Simulation summary

Compound  Case  Theory  Remark  Activation energy of the reverse reaction from the separately adsorbed products [eV]
loss of one H atom from adsorbed NH3 to the Mo(110) surface, leaving NH2* and H*, at an oxygen precoverage of 10.7 atoms per nm²  slab cell with a surface area of 1.12 nm²  optB88-vdW//rev-vdW-DF2  the same calculation in rev-vdW-DF2 missed its lab check on clean surfaces' barriers; the layer rearranges into a lower form than its reference; the layer has a lower arrangement that the search missed; the barrier may be too high, as the path starts above the reactants' lowest state  1.49
the reaction CHCHCHC* → CHCHC* + CH* on Ru(0001) precovered with 11.8 O per nm²  1.02 nm² cell  optB88-vdW//rev-vdW-DF2  the same calculation in rev-vdW-DF2 missed its lab check on clean surfaces' barriers; the layer rearranges into a higher form than its reference, and a lower one may exist  0.87